Relaxed structures from a DFT study of Ge on P's site at the In core of the 90° Shockley partial in InP (F-43m)

They can include metastable forms and reference structures, such as a clean host or a free molecule. Learned potentials proposed many of the starting structures, and made any amorphous part.

The defect in the dipole's cell (GeIn288P287, charge +2, net moment 1 μB), relaxed in r2SCAN:
576
Lattice="20.4103 -20.5032 0.021 22.9027 20.5032 -0.0398 0 0 16.707" pbc="T T T"
P 11.425 -10.694 0.024
In 21.086 -9.819 0.004
P 21.137 -7.26 0.007
P 28.304 -7.26 0.005
In 16.333 -6.402 0.002
In 23.545 -6.396 0.005
In 30.703 -6.423 0.027
P 30.781 -3.861 0.011
P 37.694 -3.926 -0.003
P 8.854 -3.839 0.025
P 16.493 -3.843 0.007
P 23.693 -3.837 0.003
In 18.936 -2.988 0.01
In 26.099 -2.958 -0.005
P 3.574 -0.447 0.004
P 19.322 -0.446 0.008
In 8.192 0.505 0.011
P 36.883 2.931 -0.013
P 22.065 2.987 -0.002
P 15.018 3.111 0.007
In 17.4 3.912 0.011
In 24.486 3.863 -0.008
In 10.301 3.977 -0.011
P 31.884 6.349 0.036
P 24.598 6.417 -0.004
P 17.446 6.451 0.014
In 34.311 7.231 -0.008
In 12.675 7.289 -0.007
In 19.842 7.288 0.002
In 27.02 7.261 -0.002
P 12.655 9.819 -0.005
P 19.845 9.836 0.006
P 27.054 9.822 -0.01
In 15.053 10.646 0.04
In 22.242 10.693 -0.01
In 29.475 10.672 -0.002
P 29.443 13.238 -0.027
P 22.185 13.251 -0.018
In 17.397 14.032 -0.003
In 24.591 14.097 -0.03
In 31.867 3.773 0.111
P 15.009 13.188 0.092
In 14.554 0.602 0.215
In 33.184 -3.084 0.288
P 33.932 -0.614 0.898
In 12.055 0.624 1.5
P 36.006 -0.629 1.735
In 12.675 -6.325 2.042
P 12.756 -3.731 1.958
P 30.045 -0.498 2.008
In 25.376 0.446 1.996
In 40.86 0.449 2.019
P 11.45 3.064 2.032
In 6.747 3.919 2.038
In 9.063 7.316 2.05
In 23.22 17.508 2.04
P 22.864 20.06 2.012
P 17.633 -17.507 2.078
In 20.039 -16.646 2.08
P 19.915 -14.094 2.085
P 27.089 -14.047 2.075
In 15.03 -13.27 2.093
In 22.315 -13.233 2.084
P 15.039 -10.691 2.092
P 22.287 -10.68 2.087
P 29.45 -10.657 2.088
In 31.863 -9.88 2.098
In 10.219 -9.789 2.11
In 17.463 -9.827 2.095
In 24.683 -9.815 2.088
P 17.519 -7.259 2.103
P 24.721 -7.263 2.09
P 31.845 -7.348 2.099
P 10.237 -7.201 2.094
In 19.944 -6.405 2.098
In 27.119 -6.415 2.089
P 27.226 -3.86 2.08
P 5.22 -3.827 2.092
P 20.101 -3.844 2.108
In 36.512 -3.14 2.099
In 7.649 -2.968 2.124
In 15.283 -2.952 2.072
In 22.525 -2.969 2.089
In 29.621 -3.036 2.096
P 22.929 -0.427 2.065
In 4.765 0.436 2.091
In 18.246 0.43 2.131
P 4.401 2.981 2.059
P 18.505 2.982 2.1
P 25.705 2.99 2.067
In 35.547 3.711 2.076
In 28.162 3.821 2.073
In 20.904 3.855 2.094
In 13.814 3.976 2.061
P 35.513 6.304 2.066
P 21.005 6.411 2.092
P 28.242 6.387 2.08
P 13.852 6.499 2.095
In 30.677 7.229 2.128
In 16.263 7.281 2.103
In 23.408 7.279 2.087
P 16.252 9.821 2.122
P 23.438 9.838 2.082
P 30.706 9.811 2.089
In 18.645 10.67 2.097
In 25.85 10.691 2.077
P 18.589 13.22 2.094
P 25.813 13.255 2.064
In 20.976 14.086 2.073
In 28.231 14.108 2.063
P 20.835 16.643 2.052
In 34.227 -6.53 2.227
P 7.233 -0.405 2.17
P 15.852 -0.446 2.155
P 33.035 2.879 2.249
P 34.163 -3.994 2.411
In 32.349 0.414 2.649
P 12.204 -0.418 3.891
P 39.569 -0.439 4.033
In 28.822 0.427 4.041
In 37.086 0.424 3.981
In 11.605 -2.93 4.103
P 3.546 -0.459 4.132
P 26.434 -0.439 4.136
In 1.135 0.436 4.128
P 14.918 2.983 4.136
P 36.857 2.964 4.142
P 7.922 3.13 4.141
In 39.292 3.839 4.12
In 10.307 3.982 4.114
P 10.266 6.508 4.132
P 29.504 13.298 4.15
P 24.435 16.643 4.13
In 19.633 17.525 4.125
P 21.233 -17.518 4.168
In 23.621 -16.647 4.168
P 16.279 -14.105 4.174
P 23.506 -14.099 4.173
In 18.696 -13.245 4.172
In 25.891 -13.229 4.173
P 11.425 -10.697 4.189
P 18.679 -10.686 4.176
P 25.854 -10.686 4.178
In 28.246 -9.85 4.177
In 13.835 -9.782 4.173
In 21.09 -9.827 4.177
P 21.141 -7.27 4.18
P 28.247 -7.316 4.181
P 13.866 -7.194 4.159
In 30.66 -6.582 4.192
In 16.314 -6.377 4.188
In 23.545 -6.403 4.178
In 9.03 -6.288 4.182
P 30.639 -4.063 4.169
P 37.7 -3.902 4.201
P 16.433 -3.809 4.203
P 23.688 -3.847 4.175
P 9.055 -3.672 4.175
In 3.935 -3.011 4.167
In 18.901 -2.973 4.189
In 26.092 -2.985 4.168
P 19.338 -0.437 4.248
In 14.658 0.423 4.224
In 21.777 0.436 4.185
P 29.355 2.944 4.184
P 22.084 2.985 4.174
In 17.322 3.839 4.178
In 24.505 3.855 4.159
P 31.88 6.344 4.24
P 17.41 6.394 4.19
P 24.615 6.416 4.167
In 34.312 7.221 4.158
In 12.667 7.315 4.181
In 19.81 7.253 4.179
In 27.036 7.274 4.165
P 12.646 9.845 4.183
P 19.83 9.807 4.18
P 27.079 9.843 4.162
In 15.058 10.628 4.217
In 22.228 10.675 4.171
In 29.502 10.714 4.17
P 22.176 13.233 4.16
In 17.397 14.048 4.188
In 24.579 14.085 4.151
In 8.261 0.62 4.28
In 31.85 3.766 4.331
P 15.028 13.162 4.268
In 32.925 -3.119 4.491
P 32.248 -0.633 5.129
In 10.961 0.627 5.819
P 30.17 -0.631 5.951
P 36.126 -0.502 6.129
In 40.807 0.434 6.126
P 5.202 -3.852 6.245
In 29.582 -3.123 6.244
In 7.627 -2.987 6.23
P 7.053 -0.458 6.243
In 4.652 0.44 6.225
P 4.394 2.99 6.236
P 11.434 3.088 6.2
In 13.854 3.884 6.244
In 28.127 3.85 6.246
P 35.563 6.391 6.246
In 9.065 7.31 6.226
P 25.805 13.239 6.237
In 20.972 14.089 6.244
In 28.222 14.087 6.236
P 20.824 16.648 6.216
In 23.209 17.512 6.209
P 22.835 20.064 6.153
P 17.603 -17.517 6.252
In 20.016 -16.655 6.253
P 19.903 -14.101 6.264
P 27.088 -14.05 6.267
In 15.072 -13.225 6.264
In 22.304 -13.241 6.262
P 15.055 -10.657 6.259
P 22.277 -10.687 6.269
P 29.451 -10.658 6.266
In 31.857 -9.859 6.295
In 10.221 -9.794 6.275
In 17.479 -9.817 6.264
In 24.674 -9.824 6.267
P 17.531 -7.257 6.263
P 24.707 -7.274 6.271
P 31.845 -7.325 6.304
P 10.235 -7.206 6.268
In 19.954 -6.405 6.268
In 27.108 -6.445 6.275
In 12.668 -6.322 6.267
P 27.19 -3.894 6.269
P 20.108 -3.849 6.264
P 12.735 -3.725 6.274
In 22.531 -2.977 6.264
In 36.506 -3.048 6.274
In 15.243 -2.932 6.31
P 22.931 -0.437 6.274
In 18.101 0.433 6.318
In 25.344 0.459 6.253
P 18.483 2.975 6.266
P 25.685 3.001 6.259
In 20.894 3.842 6.257
In 35.643 3.835 6.272
In 6.75 3.915 6.251
P 13.839 6.43 6.252
P 21 6.4 6.264
P 28.231 6.409 6.262
In 16.241 7.259 6.28
In 23.407 7.266 6.254
In 30.664 7.255 6.305
P 16.243 9.802 6.303
P 23.435 9.825 6.256
P 30.702 9.828 6.266
In 18.64 10.651 6.268
In 25.848 10.676 6.251
P 18.592 13.2 6.266
In 34.239 -6.521 6.371
P 15.623 -0.384 6.426
P 33.222 2.936 6.429
P 34.189 -3.98 6.487
In 33.846 0.462 6.819
P 10.521 -0.469 8.091
In 29.121 0.434 8.194
In 37.363 0.4 8.163
P 21.223 -17.52 8.34
In 23.608 -16.642 8.338
P 23.512 -14.09 8.349
In 25.893 -13.198 8.348
P 13.89 -7.224 8.34
P 8.85 -3.845 8.318
P 16.491 -3.844 8.349
In 3.939 -3.016 8.336
In 11.272 -2.966 8.281
In 26.099 -2.958 8.349
P 3.514 -0.463 8.311
P 39.753 -0.455 8.267
P 26.631 -0.432 8.266
In 1.086 0.428 8.302
In 21.741 0.44 8.343
In 8.161 0.467 8.324
P 36.882 2.93 8.341
P 7.944 3.018 8.312
P 29.389 2.973 8.312
In 24.486 3.862 8.345
In 39.292 3.852 8.316
In 10.286 3.966 8.287
P 24.597 6.415 8.35
P 10.259 6.489 8.31
In 34.311 7.231 8.337
In 12.669 7.28 8.335
P 12.652 9.812 8.346
P 27.053 9.819 8.345
In 22.238 10.688 8.344
P 22.179 13.245 8.334
P 29.441 13.233 8.333
In 17.396 14.03 8.35
In 24.584 14.09 8.326
P 24.433 16.649 8.296
In 19.638 17.492 8.315
P 16.281 -14.093 8.357
In 18.697 -13.236 8.355
P 11.426 -10.694 8.363
P 18.675 -10.676 8.358
P 25.877 -10.653 8.356
In 13.84 -9.801 8.353
In 21.086 -9.819 8.357
In 28.278 -9.814 8.358
P 21.137 -7.261 8.362
P 28.304 -7.263 8.363
In 8.96 -6.407 8.364
In 16.332 -6.402 8.355
In 23.545 -6.396 8.36
In 30.702 -6.424 8.382
P 30.781 -3.861 8.366
P 37.693 -3.927 8.351
P 23.693 -3.837 8.357
In 18.934 -2.989 8.358
P 19.323 -0.448 8.368
P 22.065 2.986 8.352
P 15.011 3.101 8.351
In 17.392 3.907 8.359
P 31.885 6.35 8.388
P 17.442 6.446 8.367
In 19.838 7.284 8.354
In 27.02 7.258 8.353
P 19.84 9.832 8.359
In 15.05 10.642 8.391
In 29.475 10.668 8.359
P 15.008 13.185 8.445
In 31.867 3.773 8.464
In 33.185 -3.084 8.643
In 14.564 0.59 8.573
P 33.934 -0.615 9.253
In 12.048 0.653 9.792
P 36.008 -0.63 10.09
P 12.768 -3.693 10.31
In 25.375 0.445 10.35
P 11.457 3.083 10.339
P 17.63 -17.51 10.433
In 20.034 -16.646 10.434
P 19.913 -14.094 10.439
P 27.088 -14.058 10.429
In 15.028 -13.268 10.446
In 22.312 -13.232 10.436
P 15.035 -10.688 10.445
P 22.285 -10.679 10.441
P 29.452 -10.677 10.445
In 31.861 -9.886 10.449
In 17.46 -9.825 10.448
In 24.681 -9.815 10.443
P 24.72 -7.263 10.445
P 10.239 -7.224 10.441
In 27.119 -6.416 10.444
In 12.656 -6.294 10.396
P 27.225 -3.861 10.435
P 5.184 -3.847 10.423
In 15.285 -2.955 10.417
In 22.522 -2.969 10.441
P 7.072 -0.466 10.396
P 30.045 -0.498 10.361
P 22.929 -0.428 10.42
In 4.641 0.445 10.391
In 40.858 0.446 10.378
P 4.386 2.995 10.41
P 25.704 2.989 10.42
In 35.547 3.713 10.429
In 28.161 3.818 10.426
In 6.744 3.91 10.365
In 20.901 3.853 10.446
In 13.825 3.985 10.405
P 35.51 6.307 10.417
P 21.002 6.408 10.444
P 28.241 6.383 10.434
P 13.851 6.505 10.443
In 9.069 7.292 10.405
In 23.405 7.274 10.44
P 23.432 9.831 10.435
P 30.707 9.805 10.445
In 18.644 10.67 10.45
In 25.844 10.682 10.433
P 18.588 13.22 10.448
P 25.803 13.243 10.418
In 20.975 14.086 10.427
In 28.222 14.092 10.431
P 20.838 16.643 10.405
In 23.224 17.506 10.392
P 22.863 20.058 10.372
In 10.223 -9.796 10.453
P 31.845 -7.354 10.452
P 17.515 -7.257 10.458
In 19.941 -6.405 10.451
P 20.097 -3.844 10.459
In 36.514 -3.142 10.454
In 7.627 -3.029 10.465
In 29.621 -3.037 10.45
P 15.854 -0.449 10.518
In 18.244 0.431 10.491
P 18.501 2.983 10.451
In 30.676 7.227 10.481
In 16.263 7.284 10.455
P 16.25 9.822 10.474
In 34.226 -6.533 10.58
P 33.035 2.879 10.602
P 34.164 -3.997 10.766
In 32.35 0.414 11.003
P 12.138 -0.347 12.269
In 37.089 0.425 12.337
P 39.574 -0.439 12.395
In 28.822 0.427 12.394
In 10.351 3.919 12.445
P 21.229 -17.521 12.523
In 23.61 -16.638 12.522
P 16.278 -14.105 12.528
P 23.503 -14.093 12.527
In 18.694 -13.245 12.527
In 25.889 -13.231 12.524
P 11.422 -10.698 12.542
P 18.676 -10.686 12.53
P 25.854 -10.689 12.531
In 28.249 -9.857 12.53
In 13.828 -9.774 12.523
In 21.087 -9.827 12.531
P 21.138 -7.27 12.534
P 28.248 -7.322 12.534
P 13.859 -7.186 12.506
In 30.661 -6.585 12.545
In 16.308 -6.372 12.542
In 23.543 -6.402 12.531
In 9.034 -6.275 12.535
P 30.639 -4.066 12.522
P 23.685 -3.847 12.528
Ge 9.08 -3.649 12.524
In 3.945 -3.016 12.521
In 18.899 -2.973 12.542
In 26.089 -2.984 12.521
In 11.6 -2.886 12.463
P 3.548 -0.456 12.503
P 26.434 -0.439 12.489
In 1.134 0.431 12.493
In 21.777 0.435 12.54
In 7.768 0.64 12.501
P 29.354 2.943 12.538
P 14.918 2.999 12.489
P 22.081 2.983 12.527
P 36.856 2.966 12.497
P 7.93 3.126 12.495
In 17.326 3.845 12.53
In 39.292 3.839 12.475
In 24.502 3.851 12.513
P 17.411 6.4 12.543
P 24.609 6.41 12.521
P 10.262 6.455 12.492
In 34.311 7.223 12.512
In 12.657 7.304 12.529
In 19.812 7.256 12.532
In 27.03 7.265 12.519
P 12.64 9.835 12.535
P 19.831 9.809 12.533
P 27.07 9.829 12.515
In 22.228 10.676 12.524
In 29.491 10.704 12.524
P 22.176 13.234 12.514
P 29.505 13.272 12.503
In 17.396 14.046 12.542
In 24.579 14.085 12.504
P 24.439 16.645 12.484
In 19.638 17.524 12.481
P 37.704 -3.903 12.555
P 16.433 -3.805 12.556
P 19.339 -0.437 12.605
In 14.636 0.441 12.557
P 31.879 6.342 12.594
In 15.054 10.622 12.57
P 15.026 13.158 12.621
In 31.85 3.766 12.684
In 32.925 -3.121 12.844
P 32.248 -0.634 13.481
P 30.169 -0.631 14.304
In 11.393 0.64 14.434
P 36.124 -0.503 14.482
In 40.818 0.434 14.488
P 22.852 20.067 14.528
P 17.606 -17.517 14.607
In 20.019 -16.657 14.61
P 19.903 -14.102 14.618
P 27.091 -14.05 14.619
In 15.07 -13.224 14.617
In 22.303 -13.24 14.62
P 15.051 -10.656 14.608
P 22.276 -10.686 14.622
P 29.454 -10.67 14.617
In 31.858 -9.861 14.649
In 10.224 -9.801 14.639
In 17.476 -9.816 14.617
In 24.673 -9.824 14.618
P 17.529 -7.255 14.615
P 24.707 -7.274 14.623
P 10.236 -7.228 14.627
In 19.952 -6.405 14.621
In 27.107 -6.444 14.625
In 12.659 -6.318 14.616
P 27.188 -3.893 14.621
P 5.195 -3.842 14.619
P 20.105 -3.849 14.62
P 12.768 -3.719 14.62
In 29.581 -3.123 14.596
In 7.636 -3.009 14.585
In 22.528 -2.977 14.619
In 36.507 -3.048 14.627
P 7.088 -0.441 14.637
P 22.933 -0.438 14.628
In 4.656 0.45 14.603
In 25.345 0.458 14.607
P 4.394 2.999 14.588
P 18.482 2.979 14.621
P 25.684 2.999 14.613
P 11.463 3.132 14.591
In 20.894 3.843 14.611
In 28.126 3.849 14.6
In 35.642 3.837 14.627
In 6.749 3.92 14.621
In 13.894 3.925 14.605
P 21.001 6.402 14.618
P 28.23 6.406 14.616
P 35.56 6.395 14.602
P 13.846 6.459 14.608
In 9.072 7.296 14.581
In 16.254 7.272 14.633
In 23.407 7.267 14.608
P 23.435 9.826 14.609
P 30.702 9.822 14.618
In 18.645 10.657 14.622
In 25.848 10.678 14.601
P 18.596 13.205 14.62
P 25.808 13.241 14.59
In 20.976 14.093 14.599
In 28.227 14.094 14.574
P 20.834 16.652 14.572
In 23.222 17.514 14.568
P 31.845 -7.327 14.657
In 34.239 -6.522 14.724
In 15.256 -2.927 14.673
In 18.093 0.438 14.669
In 30.663 7.253 14.659
P 16.247 9.813 14.657
P 34.19 -3.982 14.84
P 15.61 -0.371 14.766
P 33.221 2.937 14.782
In 33.844 0.463 15.171
P 10.537 -0.502 16.497
In 29.122 0.434 16.547
In 37.362 0.401 16.515
In 11.29 -3.012 16.619
P 39.751 -0.455 16.621
P 26.632 -0.432 16.62
P 21.232 -17.521 16.695
In 23.618 -16.646 16.703
P 16.281 -14.093 16.709
P 23.515 -14.093 16.704
In 18.697 -13.236 16.709
In 25.893 -13.195 16.702
P 18.675 -10.676 16.71
P 25.877 -10.652 16.705
In 13.841 -9.806 16.706
In 28.278 -9.81 16.704
P 13.893 -7.231 16.684
In 8.961 -6.405 16.707
In 3.952 -3.005 16.7
In 1.127 0.43 16.672
In 21.74 0.441 16.695
P 7.954 3.044 16.679
P 29.389 2.972 16.666
In 39.293 3.853 16.67
P 10.265 6.498 16.673
P 24.445 16.658 16.662
In 19.64 17.493 16.668
